Calculated properties

ScPdAl4 (Cmcm) was studied in DFT-r2SCAN, where its ε$_{1}$ at 633 nm equals 0.04 and its Im(ε) at 633 nm equals 29.
Within DFT-r2SCAN, Rh$_{4}$IrZn$_{5}$ (P4/mmm, No. 123) is found to have an ε$_{1}$ at 633 nm of -1.4 and an Im(ε) at 633 nm of 8.9.
BaAu2ZnSn (I-4m2) was studied in DFT-r2SCAN, where its ε$_{1}$ at 633 nm equals -9.6 and its Im(ε) at 633 nm equals 18.
PaCu$_{4}$Si$_{3}$ (P4/mmm, No. 123) was studied in DFT-r2SCAN, where its ε$_{1}$ at 633 nm equals -2.4 and its Im(ε) at 633 nm equals 24.
Within DFT-r2SCAN, La$_{2}$RhAu (Amm2, No. 38) is found to have an ε$_{1}$ at 633 nm of -3.0 and an Im(ε) at 633 nm of 18.
Within DFT-r2SCAN, Nb6VRh (Pm-3) is found to have an ε$_{1}$ at 633 nm of -9.2 and an Im(ε) at 633 nm of 37.
Ca$_{2}$Zn$_{5}$Sn (Cmcm, No. 63) was studied in DFT-r2SCAN, where its ε$_{1}$ at 633 nm equals -3.5 and its Im(ε) at 633 nm equals 16.
K(NH$_{3}$)$_{2}$S (C2/c, No. 15) was studied in r2SCAN+rVV10, where its ε$_{1}$ at 633 nm equals 1.4 and its Im(ε) at 633 nm equals 0.10.
Ca$_{4}$GaP (P4/mmm, No. 123) was studied in DFT-r2SCAN, where its ε$_{1}$ at 633 nm equals 4.1 and its Im(ε) at 633 nm equals 6.4.
Ce$_{6}$Mg$_{23}$Ge (Fm$\bar{3}$m, No. 225) was studied in DFT-r2SCAN, where its ε$_{1}$ at 633 nm equals -6.9 and its Im(ε) at 633 nm equals 18.
Hf$_{3}$PdN (Cmcm, No. 63) was studied in DFT-r2SCAN, where its ε$_{1}$ at 633 nm equals -0.29 and its Im(ε) at 633 nm equals 20.
La$_{2}$AgAu$_{3}$Ge$_{4}$ (P$\bar{4}$m2, No. 115) was studied in DFT-r2SCAN, where its ε$_{1}$ at 633 nm equals 1.4 and its Im(ε) at 633 nm equals 21.
Mo2SbS2 (P21/m) was studied in DFT-r2SCAN, where its ε$_{1}$ at 633 nm equals 15 and its Im(ε) at 633 nm equals 8.9.
Within DFT-r2SCAN, Ni$_{3}$Pt (I4/mmm, No. 139) is found to have an ε$_{1}$ at 633 nm of -14 and an Im(ε) at 633 nm of 24.
Zr$_{2}$WNi (P4/mmm, No. 123) was studied in DFT-r2SCAN, where its ε$_{1}$ at 633 nm equals -2.0 and its Im(ε) at 633 nm equals 26.
Within DFT-r2SCAN, TiAl3-type HfGa$_{3}$ is found to have an ε$_{1}$ at 633 nm of 19 and an Im(ε) at 633 nm of 24.
LaMgCu (C2/m, No. 12) was studied in DFT-r2SCAN, where its ε$_{1}$ at 633 nm equals -5.6 and its Im(ε) at 633 nm equals 16.
Within DFT-r2SCAN, Zr$_{4}$AuZn (P4/mmm, No. 123) is found to have an ε$_{1}$ at 633 nm of 0.78 and an Im(ε) at 633 nm of 24.
Within DFT-r2SCAN, TaFe9Al2 (P4/mmm) is found to have an ε$_{1}$ at 633 nm of -2.9 and an Im(ε) at 633 nm of 31.
Within DFT-r2SCAN, Mn4NiIrAl2 (P-4m2, tetragonal) is found to have an ε$_{1}$ at 633 nm of 3.9 and an Im(ε) at 633 nm of 18.
Within DFT-r2SCAN, Ti2NbGe2 (P4/mbm) is found to have an ε$_{1}$ at 633 nm of 5.0 and an Im(ε) at 633 nm of 19.
Within DFT-r2SCAN, MgRh$_{3}$Ga$_{2}$ (P4/mmm, No. 123) is found to have an ε$_{1}$ at 633 nm of 1.1 and an Im(ε) at 633 nm of 18.
LiFeP (P4/nmm, No. 129) was studied in DFT-r2SCAN, where its ε$_{1}$ at 633 nm equals 5.7 and its Im(ε) at 633 nm equals 15.
Zr2AgIn2 (C2/m) was studied in DFT-r2SCAN, where its ε$_{1}$ at 633 nm equals 1.9 and its Im(ε) at 633 nm equals 20.